Task: estimate the DFT (r2SCAN) result for Ti3CSe3 [No. 11].
Answer: λ at the reflectance dip 430 nm and R at the reflectance dip 36 %

Q: What does DFT (r2SCAN) give for Al2Zn15Ca2 [No. 166]?
A: The plasma frequency is 4.53 eV, the v_F,rms is 7.62 ×10⁵ m/s, the electrical resistivity times electron MFP is 19.4 ×10⁻¹⁶ Ω m², the ħω_p,min is 4.53 eV, the maximum Drude plasma frequency is 4.54 eV and the product of bulk resistivity and mean free path (ρ_0λ) along the optimal axis is 18.6 ×10⁻¹⁶ Ω m².

Task: estimate the DFT (r2SCAN) result for Au2Cu4Pt [No. 139].
Answer: cell volume per atom 15 Å³ per atom

Task: estimate the DFT (r2SCAN) result for Zn2InGa9 [I41/amd].
Answer: electric field gradient V_zz at Zn 5.81 ×10²¹ V/m², EFG asymmetry parameter η at the Zn site 0.44, unsigned quadrupole coupling constant (QCC) of Zn 17.1 MHz and maximum zinc nuclear quadrupole resonance (NQR) frequency 4.97 MHz

Task: estimate the DFT (r2SCAN) result for Au6CuMg5 [No. 71].
Answer: optical reflectivity R at 450 nm 80 %, optical reflectivity R at 550 nm 84 %, optical reflectivity R at 633 nm 83 % and optical reflectivity R at 650 nm 82 %

Task: estimate the DFT (r2SCAN) result for MgSc2 [No. 12].
Answer: electric field gradient V_zz at Mg -1.15 ×10²¹ V/m², EFG asymmetry parameter η at the Mg site 0.19, unsigned quadrupole coupling constant (QCC) of Mg 5.55 MHz and maximum magnesium nuclear quadrupole resonance (NQR) frequency 1.65 MHz

Task: estimate the hybrid DFT (HSE06) result for Co3Rb8O8 [No. 12].
Answer: theoretical direct gap E_g^dir 3.40 eV

Q: What does r2SCAN+rVV10 give for C6H16Cl2N2Pd [No. 9]?
A: The elastic constant C46 is -2.5 GPa.